Calculated properties

crystal; symmetry; case; theory; remark; result
Al12CIn6N17; Cm; -; PBE+D3(BJ); -; largest spin moment on one atom 0.391 μB
MnP; -; thin (100)-oriented layer, thickness: approx. 8 Å; HSE06; -; largest spin moment on one atom 3.587 μB
S4SnV; P2/m; 2D sheet, 3-layer; HSE06; -; largest spin moment on one atom 1.144 μB
TiAl3O6; R3; -; PBEsol; -; largest spin moment on one atom 0.860 μB
calcite-type BCrO3; -; -; PBE+U; -; largest spin moment on one atom 3.003 μB
cubic RuSe2; -; Ta_Ru, 1-in-8 replacement; r²SCAN; doubtful; largest spin moment on one atom 1.105 μB
CoCs2F6Na; R-3m; -; r²SCAN; -; largest spin moment on one atom 3.118 μB
K4Na2MnCl8; I4/mmm; -; r²SCAN; -; "largest spin moment on one atom 4.472 μB; energy of mixing from Na6MnCl8 and K6MnCl8 in the Fm-3m structure 33.38 meV/atom"
GeMg2N4Si; P21; V_Ge⁰, 32 atoms per supercell; LDA; doubtful; largest spin moment on one atom 0.459 μB
Cl3Cr; -; 2D sheet; SCAN; -; largest spin moment on one atom 2.711 μB
Mg3O5Zn2; R-3m; V_Mg⁰ (site 1 of 2), 40 atoms per supercell; r2SCAN+D4; -; largest spin moment on one atom 0.245 μB
tetrataenite (FeNi); -; (110) surface, 8.9 Å thick layer; PBE; -; largest spin moment on one atom 2.963 μB
Ge5N8Si; Pm; V_Ge⁰ (site 3 of 5), 28 atoms per supercell; r²SCAN; doubtful; largest spin moment on one atom 0.647 μB
α-quartz GeO2; P3121; neutral Ge vacancy, 27-atom cell; PBE; doubtful; largest spin moment on one atom 0.610 μB
NiBr2; R-3m; sheet, 3 layers; rVV10; -; largest spin moment on one atom 1.410 μB
(110)-oriented Al2CoCu surface; P4/mmm; 6.1 Å thick layer; PBE; doubtful; largest spin moment on one atom 0.332 μB
CrPCl; P3m1; -; rev-vdW-DF2; -; largest spin moment on one atom 2.346 μB
Ba2MnO6Zr; P4/mmm; -; r²SCAN; not the ground state; largest spin moment on one atom 2.584 μB
Cl2Li5N; R-3m; C_N, 1-in-4 replacement; PBEsol; -; largest spin moment on one atom 0.320 μB
CdNiO2; R-3m; -; PBE; -; largest spin moment on one atom 1.505 μB
(001)-oriented epsilon-FeSi surface; -; 8.8 Å thick layer; PBE; -; largest spin moment on one atom 1.638 μB
BiCo4Sb3Zr4; P-43m; Zr_Co⁰, 24 atoms per supercell; rSCAN; -; largest spin moment on one atom 1.251 μB
O4SeV; P21/c; -; PBE; -; largest spin moment on one atom 1.096 μB
SSeZn2; R3m; V_Zn⁰ (next to 3 S and 1 Se), 28 atoms per supercell; PBE+D4; -; largest spin moment on one atom 0.000 μB